Simulation summary

HSE06@PBE predicts that an isolated sheet of SnGeC2 has a VBM depth below vacuum of 5.15 eV.
Experiment gives InSb (F-43m) an ionisation energy of 4.8 eV (photoemission threshold). HSE predicts that the (10-10) surface plane of wurtzite InSb (P6_3mc, No. 186) (film 11.9 angstroms in thickness) has a VBM depth below vacuum of 4.89 eV.
HSE06@PBE gives the (100) surface plane of tetragonal ZnMg3O4 (I4/mmm, No. 139) (film 10.7 angstroms in thickness) a VBM depth below vacuum of 6.20 eV.
r2SCAN+rVV10 gives an isolated sheet of rhombohedral GaTlGe2Te2 (R3m, No. 160) (1 layer thick) (remark: doubtful) a VBM depth below vacuum of 4.65 eV.
r²SCAN predicts that the (11-20) surface of InGaAsSb (R3m) (8.6 Å film) has a VBM depth below vacuum of 4.95 eV.
GGA-PBE predicts that the (11-20) surface plane of w-BN (film 6.4 angstroms in thickness) has a VBM depth below vacuum of 6.36 eV.
PBE+D3 gives an isolated sheet of rhombohedral Sb2SeTe2 (R3m, No. 160) (1 layer thick) (remark: doubtful) a VBM depth below vacuum of 5.23 eV.
r2SCAN+D3(BJ) gives an isolated sheet of monoclinic Sb4Se3Te3 (Cm, No. 8) (1 layer thick) (remark: doubtful) a VBM depth below vacuum of 5.04 eV.
Measurements on SnS (Pnma) find an ionisation energy of 4.71 eV (single crystal, 300 K, XPS). rev-vdW-DF2 gives the (110) surface plane of orthorhombic SnS (Pnma, No. 62) (film 5.7 angstroms in thickness) a VBM depth below vacuum of 5.49 eV.
PBE+D3(BJ) gives an isolated sheet of monoclinic W2SSe3 (P2/m, No. 10) (1 layer thick) (remark: doubtful) a VBM depth below vacuum of 5.04 eV.
PBE+D3(BJ) predicts that a sheet of InGaS2 (R3m) (3 layers) (remark: doubtful) has a VBM depth below vacuum of 6.26 eV.
LDA predicts that the (010) surface plane of monoclinic Zn2MgS3 (Cm, No. 8) (film 17.2 angstroms in thickness) has a VBM depth below vacuum of 6.12 eV.
rVV10 gives an isolated sheet of triclinic InBiI2Br4 (P1, No. 1) (3-layer stack) a VBM depth below vacuum of 6.68 eV.
HSE gives an isolated sheet of Ti2N2ClBr (remark: doubtful) a VBM depth below vacuum of 6.89 eV.
GGA-PBEsol gives the (110) surface plane of thortveitite-type In2Ge2O7 (film 16.0 angstroms in thickness) a VBM depth below vacuum of 7.20 eV.
r²SCAN predicts that the (001) surface plane of argutite (GeO2) (film 4.3 angstroms in thickness) has a VBM depth below vacuum of 7.22 eV.
GGA-PBE predicts that the (11-20) surface plane of trigonal Cd2MgS2Se (P3m1, No. 156) (film 6.3 angstroms in thickness) has a VBM depth below vacuum of 5.97 eV.
r²SCAN predicts that the (100) surface plane of tetragonal SrHBr (P4/nmm, No. 129) (film 10.5 angstroms in thickness) has a VBM depth below vacuum of 5.46 eV.
HSE06@PBE gives the (001) surface of HfZrO4 (P-421m) (6.4 Å film) a VBM depth below vacuum of 7.54 eV.
GGA-PBEsol gives a sheet of BiSb3Te6 a VBM depth below vacuum of 5.06 eV.
PW91 gives the (010) surface plane of baddeleyite-type HfO2 (film 5.2 angstroms in thickness) (remark: doubtful: the cell's symmetry or starting geometry may have kept it from a lower structure) a VBM depth below vacuum of 3.98 eV.
revPBE gives the (100) surface plane of tetragonal Al2GaAs3 (I-4m2, No. 119) (film 4.1 angstroms in thickness) a VBM depth below vacuum of 5.29 eV.
PBEsol+D3 gives an isolated sheet of monoclinic BiSb3Se3Te3 (Cm, No. 8) (2-layer stack) (remark: doubtful) a VBM depth below vacuum of 5.31 eV.
GGA-PBE predicts that the (11-20) surface plane of rhombohedral Ag2Na3Cl5 (R-3m, No. 166) (film 6.1 angstroms in thickness) has a VBM depth below vacuum of 5.32 eV.